{"compound": "orthorhombic TaCuS3", "space_group": "Pnma", "system": "(1 0 2)-oriented surface, outermost layer Cu, subsurface S, S, S, Ta, Ta, S and Cu, from the bulk band edges", "method": "HSE06", "electron affinity [eV]": 4.38}
{"compound": "monoclinic CaBa3Sb2O9", "space_group": "C2/c", "system": "(1 0 0)-oriented surface, outermost layer 2 O, subsurface O, from the bulk band edges", "method": "r²SCAN", "ionization potential [eV]": 6.43}
{"compound": "dolomite CaMgC2O6", "space_group": "R-3", "system": "F at the O position", "method": "r²SCAN with HSE06 band edges", "emission width at 300 K (hole capture at charge 0) [eV]": 1.09}
{"compound": "ZnTa2N4", "space_group": "Fd-3m", "system": "(110) surface, ending in half a plane of Ta over N", "method": "r²SCAN", "surface energy [J/m²]": 1.93}